Simulation summary

amorphous InGaZnO4 of low density (5.53 g/cm³), H atom (neighbours Ga at 1.55 Å (which has 3 O); nearest O at 2.68 and 2.81 Å) at an O vacancy holding one H (charge +1; as H on metal; the missing O was bonded to 3 In and 1 Ga; nearest metals Ga at 1.9 Å, In at 2.5 Å, In at 2.5 Å, In at 2.6 Å and Ga at 3.3 Å) by LAK on r²SCAN geometries (remark: such values missed their lab check, which had only other elements; a learned potential made the glass) -> ²H NMR quadrupolar coupling parameter C_Q 0.086 MHz, asymmetry parameter of the nuclear quadrupole interaction 0.06